First-principles data

Crystal & Space group & System & Functional & Remark & Result \\
\hline
LiLuNiSn intermetallic & F-43m, #216 & - & DFT-PBEsol & - & cell volume per atom 16.2 Å3/atom \\
ordered SnS0.5Se1.5 & Cm, #8 & Cm order with 46% unlike pairs & optB88-vdW & doubtful: it includes the strain energy of another functional's geometry & ΔEf -0.23 eV/atom \\
Pu2Rh2In intermetallic & P4/mbm, #127 & - & PBEsol+SOC & - & density of electronic states g(E) within roughly 0.2 eV on either side of the Fermi level 2.428 states/eV per atom; highest spin magnetic moment among all atomic sites 4.394 μB; magnitude of the largest atomic orbital magnetic moment 2.516 μB \\
BaAuSn3 intermetallic & I4mm, #107 & - & revTPSS & - & density of electronic states g(E) within roughly 0.2 eV on either side of the Fermi level 0.279 states/eV per atom \\
In2AlP2As & P3m1, #156 & +1.6% biaxial strain in the (0001) plane & DFT-HSE06 & - & cell volume per atom 25.3 Å3/atom \\
LuHO2 & P21/m & on the lattice of DyHO2 & HSEsol & - & calculated lowest direct bandgap 5.273 eV \\
Ti2ZnN (titanium zinc nitride) & R-3m, #166 & +2.4% uniaxial strain along [1-100] & OFR2 & - & density of electronic states g(E) within roughly 0.2 eV on either side of the Fermi level 0.625 states/eV per atom; average Fermi velocity 2.903 10⁵ m/s \\
ZrSeTe & P21/m, #11 & at 8 GPa & HLE17 & - & density of electronic states g(E) within roughly 0.2 eV on either side of the Fermi level 0.215 states/eV per atom \\
LiAgIn2Se4 & I-4 & -1% biaxial strain in the (100) plane & DFT-HSE06 & - & cell volume per atom 27.1 Å3/atom \\
B4N2PAs & P3m1, #156 & - & MACE-MPA-0 (machine-learned potential) & - & lowest ω_opt(Γ) (< 0 if imaginary) 121.5 1/cm \\
FeAg2ZnO4 (iron silver zinc oxide) & P2/m, #10 & spins 120° spiral & DFT-PBEsol & - & net magnetic moment μ 0.00 μ_B/atom \\
Ba2UNiO6 (barium uranium nickel oxide) & Fm-3m, #225 & - & CHGNet 0.3.0 (machine-learned potential) & - & cell volume per atom 14.9 Å3/atom \\
hcp Mn & P63/mmc, #194 & at 10 GPa, started as hcp & DFT-PBEsol & doubtful & average Fermi velocity 3.075 10⁵ m/s \\
CdCu3O4 (cadmium copper oxide) & Pm-3n, #223 & - & PBEsol+DMFT & - & largest screened d-shell local moment in the paramagnetic phase 0.816 μB; maximum equal-time d-shell moment 0.932 μB \\
HfMgTi2P2 (hafnium magnesium titanium phosphide) & I4mm, #107 & - & SevenNet-0 (machine-learned potential) & - & bulk modulus K 113 GPa \\
CdSrCrSnO6 & F-43m, #216 & - & DFT-r2SCAN & - & spin polarization ratio near the Fermi energy 99.98 %; highest spin magnetic moment among all atomic sites 2.071 μB \\
Cs3TlF6 (cesium thallium fluoride) & I4/mmm, #139 & - & DFT (LDA) & - & ΔEf -2.56 eV/atom \\
MgNiGaO4 (magnesium nickel gallium oxide) & Imma, #74 & +1% biaxial strain in the (100) plane, other dimensions held & BEEF-vdW & - & density of electronic states g(E) within roughly 0.4 eV on either side of the Fermi level 0.196 states/eV per atom; spin polarization ratio near the Fermi energy 80.83 %; highest spin magnetic moment among all atomic sites 0.773 μB \\
La2CdPtO6 & R-3 & -2.4% uniaxial strain along [1-100] & GW (G0W0@r²SCAN) & - & calculated lowest direct bandgap 3.357 eV \\
Zn2Hg2Se3S & Pm, #6 & - & DFT-r2SCAN & - & ΔEf -0.53 eV/atom \\
Pb2TiO4 (lead titanium oxide) & I4/mmm, #139 & at 12 GPa & TM & - & cell volume per atom 13.1 Å3/atom \\
Fe5PdNi6 intermetallic & Immm, #71 & - & TM & doubtful: it includes the strain energy of another functional's geometry & ΔEf -0.05 eV/atom \\
LaZn2GaAl intermetallic & Imm2, #44 & -0.5% biaxial strain in the (001) plane & DFT-r2SCAN & - & unit cell dimension a 4.223 Å; unit cell dimension b 4.239 Å; unit cell dimension c 10.90 Å; density 6.238 g/cm3; average nearest-neighbor distance ⟨dNN⟩ 2.665 Å; smallest first-neighbour distance of aluminum 2.554 Å \\
MnGe2O5 & P-1, #2 & - & GW (G0W0@HSE06) & not the ground state & calculated band gap Eg 3.89 eV \\